crystal & symmetry & case & theory & remark & result \\
\hline
Al2O3 on (0001)-oriented Al0.25Ga0.75N & - & Al atom (bonded to 4 O at 1.79 to 1.94 Å and 1 Al at 2.46 Å; 1.5 Å from the defect's centre; 2.4 Å into the amorphous Al2O3 from the interface at the Ga face (0001) of Al0.25Ga0.75N) at an O vacancy (charge 0; 2.7 Å into the amorphous Al2O3 from the interface at the Ga face (0001) of Al0.25Ga0.75N) in a stack & HSE06 ΔSCF & atoms' shifts narrowly missed their lab check; one small model of the interface; the glass has partly ordered; atoms move off their sites; the frozen core made Al's shifts 12% off in test molecules; includes this model's interface dipole & core-level Al 2p binding-energy shift (relative to the mean line inside the Al0.25Ga0.75N without the defect) -0.11 eV \\
amorphous SiO2 with 4.1 OH/nm² & - & band of the bend of OH bonded to Si (mixed with the Si-O stretch of OH bonded to Si; motion of the slab's own bonds; the 3rd highest in wavenumber of 3 such; 2 modes per cell) at the reacting site before the step O-H* + SiH3(NiPr2) → O-SiH3* + HNiPr2, 1.5 nm² cell & rev-vdW-DF2 & such values missed their lab check in r2SCAN+rVV10; one small patch, and a learned potential made the glass & harmonic wavenumber (intensity-weighted mean) 846 cm-1 \\
anatase TiO2 & - & Zn incorporated on the Ti sublattice (ZnTi), charge -1, spin 1/2, about C2v symmetry & PBEsol on HSE06 geometries & this charge is never the stable one & net spin on all the O atoms 1.05 electrons; net spin on all the Ti atoms -0.06 electrons; net spin on all the Zn atoms 0.00 electrons \\
diamond (C) & - & Sn-O pair (SnC–OC), charge +1, spin 1/2, about Cs symmetry, nucleus: C with 4 C at 1.53 to 1.55 Å, 2.32 Å from the atom with the most spin, mean of 2 alike & DD-PBE0 on HSE06 geometries & - & isotropic ¹³C hyperfine coupling a 38.1 MHz; axial ¹³C hyperfine coupling b (A∥ = a + 2b) 5.46 MHz; net spin on the atom (in its Voronoi cell) 0.043 electrons \\
GaInZnO4 & R3m & N incorporated on the O sublattice (NO), ordered model, (3 Ga + 1 Zn)-coordinated O site, neutral, 1 unpaired electron & r2SCAN + T-matrix & not checked against measurements; leaves out scattering by the defect's spin or reorientation; the real, disordered material conducts heat much less well & lowest resonant phonon-scattering frequency (sharp or broad, from the scattering phase shifts) 3.0 THz \\
ZrHfO4 & Pc & Y-C pair (YZr–CO), polar orthorhombic phase, Hf and Zr in alternate (001) planes, charge +1, on the O site with 2 Zr at 2.04 to 2.16 Å and 1 Hf at 2.13 Å, atom: Hf with 6 O at 2.01 to 2.27 Å and 1 C at 2.11 Å, 2.1 Å from the defect & r²SCAN & - & Bader charge of Hf (ground state) 2.44 e; change in the Bader charge of Hf (from the perfect crystal) -0.22 e \\
β-Si3N4 & P63/m & H-vacancy pair (H_i–v_N), on the N site with 3 Si neighbours at a mean 1.73 Å, net spin 1 μB at charge +1 and 0 μB at charge 0, in a metastable form at charge +1 & r²SCAN & one charge is never the lowest (negative U); from an extrapolated curve; such barriers missed their lab check, and real ones can be far lower & Marcus capture barrier (electron capture at charge +1) 1.82 eV; classical capture barrier from the configuration-coordinate curves (hole capture at charge 0) 0.25 eV; Marcus capture barrier (hole capture at charge 0) 0.26 eV \\
HfO2 in the tetragonal P42/nmc structure with Y replacing 6.25% of the cations, charge-balanced by vacancies on 1.56% of the O sites & - & clamped to the polar phase's (111) plane at +3% biaxial strain, in its own lowest orientation, one quasi-random Hf30Y2O63 cell & HSE06 on r2SCAN+rVV10 geometries & not checked against measurements; the tetragonal cell is distorted, and is tetragonal only on average & highest filled level relative to the polar Pca21 film's (aligned at the anions) -0.05 eV; lowest empty level relative to the polar Pca21 film's (aligned at the anions) 0.74 eV \\
amorphous Ta4N with one Ta atom replaced by In & - & mean over sites & r²SCAN & not checked against measurements; a learned potential made the glass & substitution energy (against bulk In and bulk Ta) 1.56 eV \\
CH3OH(ad) on a Mo(321) slab preloaded with 1.8 acac ligands per nm² & - & 1.67 nm² cell, acac: acetylacetonate & rev-vdW-DF2 & this method missed its lab check on clean surfaces; the layer has a lower arrangement that the search missed; the clean surface's cell may differ in width & change in adsorption energy from the clean surface (positive if weaker) -0.05 eV \\
rutile SnO2 & - & vacancy-Zn pair (VO–ZnSn), charge +1, spin 1/2, about Cs symmetry, nucleus: Sn with 6 O at 2.02 to 2.15 Å, 2.15 Å from the atom with the most spin & HSE06 & the isotropic part lacks core polarization & isotropic ¹¹⁹Sn hyperfine coupling a 145 MHz; axial ¹¹⁹Sn hyperfine coupling b (A∥ = a + 2b) 5.63 MHz \\
amorphous gallium-zinc oxide (5:1 Ga:Zn) & - & Zn atom (bonded to 4 O; 2.42 Å from the defect) at an O vacancy holding one H (charge +1; as H on metal; the missing O was bonded to 2 Ga and 1 Zn; nearest metals Ga at 1.8 Å, Ga at 2.2 Å, Zn at 2.4 Å, Ga at 2.9 Å and Ga at 3.1 Å) & LAK on r2SCAN geometries & such values missed their lab check; a learned potential made the glass & quadrupole coupling C_Q of ⁶⁷Zn 40.5 MHz \\